Simulation summary

Q: What does HSE06 give for near-interface trivalent silicon (two Si back bonds, one O back bond), Al₂O₃ on Si(001) (0.6 Å into the Si from interface 1, the upper (001) face of Si against Al2O3, total charge 0, reaction: Si• + HCl → Si-Cl + H) (remark: one path at one site in one model; the released atom ends up bonded, not free; not checked against measurements)?
A: The energy of the initial state relative to the neutral dangling bond alone and HCl in the gas is 1.20 eV and the reaction energy from separated reactants to separated products is 1.08 eV.

Task: estimate the PBEsol (partly with r2SCAN force constants) + T-matrix and Boltzmann transport result for a H interstitial (Hᵢ) in zincblende aluminum arsenide (defects of charge +1, ignoring scattering from mobile carriers) (remark: the same calculation in r2SCAN missed its lab check on dopants that give free carriers; the defect's scattering is probably a little low; rough, as an atom is too loosely held to be harmonic).
Answer: lattice thermal conductivity at 300 K (1e17 defects/cm³) 69.4 W/(m K), lattice thermal conductivity at 300 K (1e18 defects/cm³) 64.3 W/(m K), lattice thermal conductivity at 300 K (1e19 defects/cm³) 48.5 W/(m K), lattice thermal conductivity at 300 K (1e20 defects/cm³) 20.6 W/(m K) and lattice thermal conductivity at 300 K (1e21 defects/cm³) 4.48 W/(m K)

Q: What does r2SCAN+rVV10 give for a C atom (in C3H9OSi; bonded to 3 H and Si; one of 2 alike) of reacted SiMe3(OMe) (split into C3H9OSi (on Al and O) and CH3 (on Al)) on Al₂O₃(0001) (α phase, clean surface) (θ = 0.73 nm⁻²) (remark: other products may be lower)?
A: The bond length C-H is 1.09 Å, the bond length C-Si is 1.85 Å and the height above the adsorbate-free surface's top heavy atom is 2.8 Å.

Q: What does PBE0-D3(BJ)//ωB97X-D3(BJ) give for the gas-phase dissociative electron attachment e⁻ + MgMeCl → MgMe + Cl⁻ (remark: not checked against measurements)?
A: The thermochemical threshold energy at 0 K is 1.24 eV.

Task: estimate the r2SCAN with semicore states result for a Zn atom (bonded to 4 O at 1.95 to 2.00 Å) (the lower in coupling of 2 such) in a-InGaZnO (In:Ga:Zn = 5:1:6) (pristine structure from quench run 1) (remark: such values missed their lab check; a learned potential made the glass).
Answer: quadrupole coupling C_Q of ⁶⁷Zn -8.4 MHz

Q: What does rev-vdW-DF2 give for *SiH₂F₂ → *SiHF₂ + *H over W(110) (remark: it probably has a faster way to split)?
A: The Si-H distance in the transition state (breaking bond) is 1.99 Å, the magnitude of the transition state's imaginary frequency (rigid slab) is 481 cm-1, the net Bader charge on the adsorbate in the transition state is -0.80 e and the zero-point correction to the forward barrier is -0.05 eV.

Q: What does RPBE on rescaled r2SCAN geometries give for a freestanding 0.68 nm thick membrane with (110) surface orientation, made of cubic iridium (Fm-3m, No. 225) (thickness: 5 atomic layers, adsorbate: O (ordered, top side only), coverage: 9.5 atoms/nm²) (remark: not checked against measurements)?
A: The adsorption energy per O atom (against ½ O2, negative if bound, without zero-point energy) is -1.66 eV.

Task: estimate the transition-state theory on r2SCAN+rVV10 result for one NH3 molecule in amorphous carbon-doped silicon oxide (SiCOH) with a methyl/Si molar ratio of one third (represented by Si₃₀C₁₀O₅₅H₃₀) (bottleneck of one cell, d(center–nearest atom) = 2.13 Å in the unperturbed host, guest–host d_min = 1.85 Å for H···O) (remark: not checked against measurements; the glass is a bond-switching model; what the saddle joins is unconfirmed; a lower path may be missing; the top is approximate, as no saddle converged; uncertain by an order of magnitude or more; a real film may be far more permeable).
Answer: log10 of the permeability in mol/(m s Pa) (that cell's, dilute gas, 200 °C) -17.0 and log10 of the permeability in mol/(m s Pa) (that cell's, dilute gas, 400 °C) -16.4

Q: What does r2SCAN on r2SCAN+rVV10 geometries give for the reaction Si-Si + HF → Si-F + H-Si of one molecule with one Si-Si bond in amorphous SiOₓ with x = 1.75 (modelled as Si40O70) (at one 2.32 Å bond picked as typical, with the attacked Si bonded to 3 O and 1 Si, and the leaving Si to 3 O and 1 Si at angles of 104°, 114° and 115° to the bond) (remark: barely checked against measurements; the glass is a bond-switching model; other bonds change too; probably about 0.2 eV too low, to judge by coupled cluster on molecules)?
A: The transition-state energy (relative to the free gas and the empty glass) is 1.36 eV and the activation barrier (from the molecule's lowest state beside the bond) is 1.76 eV.

Q: What does r2SCAN with semicore states give for an In atom (bonded to 5 O at 2.04 to 2.43 Å) in a-InGaZnO (In:Ga:Zn = 2:2:1) (pristine structure from quench run 5) (remark: such values missed their lab check, which had only other elements; a learned potential made the glass; the sign means little, as η is near 1)?
A: The quadrupole coupling C_Q of ¹¹⁵In is 265 MHz.

Q: What does HSE06 ΔSCF on r2SCAN+rVV10 geometries give for a surface O atom (bonded to 3 Hf, and to Si of the adsorbate; 1.0 Å below the adsorbate-free surface's top heavy atom) beside intact adsorbed SiH2(NHtBu)2 on hydroxylated monoclinic HfO2(-111), with 2.3 terminal OH and 2.3 bridging OH per nm² (coverage 0.76 per nm²) (remark: its lab check passed, but had no case like this)?
A: The core-level O 1s binding energy (from the vacuum level of the adsorbate-free surface, calibrated to one measured line) is 536.01 eV and the core-level O 1s binding-energy shift (relative to the substrate's own line) is 0.82 eV.

Q: What does LAK on r2SCAN geometries give for an O atom (bonded to 1 In and 2 Ga at 1.85 to 2.12 Å) in amorphous In-Ga oxide (In:Ga = 1:2) (defect-free, quenched sample 1) (remark: such values missed their lab check; a learned potential made the glass)?
A: The quadrupole coupling C_Q of ¹⁷O is 4.19 MHz.

Task: estimate the HSE06 on r2SCAN geometries result for a Ga atom (bonded to 5 O; 2.34 Å from the defect) at an O vacancy holding two H (charge +2; as one H on metal and a hydroxyl; the missing O was bonded to 2 In, 1 Ga and 1 Zn; nearest metals In at 2.0 Å, Zn at 2.1 Å, Ga at 2.3 Å, In at 2.8 Å and Zn at 3.2 Å) in non-crystalline InGaZnO₄ (remark: such values missed their lab check; a learned potential made the glass).
Answer: quadrupole coupling C_Q of ⁷¹Ga -12.7 MHz

Task: estimate the harmonic transition-state theory on r2SCAN+rVV10//rev-vdW-DF2 result for the reaction CH₂CH* + O* → CH₂C* + OH* on the Co(0001) surface (remark: the same calculation in rev-vdW-DF2 missed its lab check on barriers).
Answer: log10 of the forward rate constant in s⁻¹ (200 °C, per site at unit coverages) 3.9, log10 of the forward rate constant in s⁻¹ (300 °C, per site at unit coverages) 5.5, log10 of the forward rate constant in s⁻¹ (400 °C, per site at unit coverages) 6.7 and log10 of the backward rate constant in s⁻¹ (300 °C, per site at unit coverages) 4.6

Task: estimate the r²SCAN result for GaAs:Te (F-43m, N_Te = 3.4×10²⁰ cm⁻³, 1.56% of As sites) (neutral dopants in a periodic supercell, undoped r2SCAN lattice parameters, without SOC) (remark: not checked against measurements).
Answer: Fermi level above the conduction band edge (undoped host with as many electrons in rigid bands) 0.624 eV and density of states at the Fermi level (undoped host with as many electrons in rigid bands) 2.4e+21 per eV per cm³

Q: What does harmonic transition-state theory on optB88-vdW//rev-vdW-DF2 give for the surface reaction cyclo[CH(CH₂CH₃)CH₂CH₂CH₂CH₂]* → cyclo[C(CH₂CH₃)CH₂CH₂CH₂CH₂]* + H* over the Al-terminated (100) plane of RuAl (remark: the same calculation in rev-vdW-DF2 missed its lab check on barriers)?
A: The log10 of the forward rate constant in s⁻¹ (200 °C) is -4.4, the log10 of the forward rate constant in s⁻¹ (300 °C) is -1.6, the log10 of the forward rate constant in s⁻¹ (400 °C) is 0.5, the log10 of the backward rate constant in s⁻¹ (300 °C, per site at unit coverages) is -0.2 and the log10 of the reaction probability per collision from the gas (300 °C) is -12.6.